{"compound": "LaF2I", "space_group": "R-3m, #166", "system": "(0001) biaxial strain, ε = +3%", "method": "r2SCAN+D3(BJ)", "strain energy [meV atom⁻¹]": 17.91, "avg. in-plane stress (+ = tension) [GPa]": 4.286}
{"compound": "Ca-Zn-In compound CaZn3In", "space_group": "I4mm, #107", "system": "(100) biaxial strain, ε = +2%", "method": "MACE-MPA-0 (machine-learned potential)", "strain energy [meV atom⁻¹]": 3.973, "avg. in-plane stress (+ = tension) [GPa]": 1.449}
{"compound": "lanthanum lithium cadmium arsenide LaLiCdAs2", "space_group": "P3m1, #156", "system": "(0001) biaxial strain, ε = +1.5%", "method": "PET-OMAD-S (machine-learned potential)", "strain energy [meV atom⁻¹]": 3.197, "avg. in-plane stress (+ = tension) [GPa]": 1.440}
{"compound": "silver antimony sulfide", "space_group": "Pnma, #62", "system": "(010) biaxial strain, ε = +1%", "method": "PET-OMat-S+D3(BJ) (machine-learned potential)", "strain energy [meV atom⁻¹]": 1.000, "avg. in-plane stress (+ = tension) [GPa]": 0.703}
{"compound": "strontium orthostannate", "space_group": "P21/c, #14", "system": "+1.6% [010] uniaxial strain, lateral dimensions fixed", "method": "DFT-r2SCAN", "strain energy [meV atom⁻¹]": 1.841, "σ (uniaxial, tension positive) [GPa]": 2.495}
{"compound": "A15 niobium-germanium", "space_group": "Pm-3n, #223", "system": "(111) in-plane biaxial strain of -1.5%, no out-of-plane cell relaxation", "method": "PET-MAD-S 1.6 (machine-learned potential)", "strain energy [meV atom⁻¹]": 7.073, "avg. in-plane stress (+ = tension) [GPa]": -4.491}
{"compound": "Ti-Pt-Al compound TiPt2Al5", "space_group": "I4/mmm, #139", "system": "ε_[100] = +1.2%, uniaxial", "method": "PET-OMAD-S (machine-learned potential)", "strain energy [meV atom⁻¹]": 0.890, "σ (uniaxial, tension positive) [GPa]": 1.665}
{"compound": "lanthanum stannate", "space_group": "Fd-3m, #227", "system": "under +2.25% shear between [001] and [110]", "method": "DFT-PBEsol", "strain energy [meV atom⁻¹]": 1.944, "shearing stress [GPa]": 1.947}
{"compound": "Al4SnSiTe2", "space_group": "I-4, #82", "system": "(001) in-plane biaxial strain of +2%, no out-of-plane cell relaxation", "method": "DFT-PBEsol", "strain energy [meV atom⁻¹]": 7.392, "avg. in-plane stress (+ = tension) [GPa]": 2.083}
{"compound": "Mg-Nb-Au compound Mg3NbAu4", "space_group": "P4/mmm, #123", "system": "(001) biaxial strain, ε = +2%", "method": "DFT-PBEsol", "strain energy [meV atom⁻¹]": 3.868, "avg. in-plane stress (+ = tension) [GPa]": 1.445}
{"compound": "Bi6S2Te7", "space_group": "C2/m, #12", "system": "(100) in-plane biaxial strain of -4.5%, no out-of-plane cell relaxation", "method": "rev-vdW-DF2", "strain energy [meV atom⁻¹]": 46.80, "avg. in-plane stress (+ = tension) [GPa]": -5.655}
{"compound": "ordered Ta1.5Nb0.5O3", "space_group": "P-1, #2", "system": "+2.4% [100] uniaxial strain, lateral dimensions fixed", "method": "PET-OMAD-S (machine-learned potential)", "strain energy [meV atom⁻¹]": 6.332, "σ (uniaxial, tension positive) [GPa]": 6.228}
{"compound": "CSi4", "space_group": "Imm2, #44", "system": "(001) biaxial strain, ε = +1.5%", "method": "DFT-PBEsol", "strain energy [meV atom⁻¹]": 4.273, "avg. in-plane stress (+ = tension) [GPa]": 2.966}
{"compound": "Mn-Co-Ni compound MnCoNi2", "space_group": "Pmmm, #47", "system": "(001) biaxial strain, ε = -1.5%", "method": "MEAM (force field)", "strain energy [meV atom⁻¹]": 5.187, "avg. in-plane stress (+ = tension) [GPa]": -4.938}
{"compound": "BaSrZrTiO6", "space_group": "F-43m", "system": "+3% uniaxial strain along [001]", "method": "DFT-PBEsol", "strain energy [meV atom⁻¹]": 9.450, "σ (uniaxial, tension positive) [GPa]": 7.374}
{"compound": "barium lanthanum manganese sulfide BaLaMn2S5", "space_group": "P4/mmm, #123", "system": "(001) biaxial strain, ε = -1.5%", "method": "MACE-MPA-0 (machine-learned potential)", "strain energy [meV atom⁻¹]": 4.879, "avg. in-plane stress (+ = tension) [GPa]": -2.257}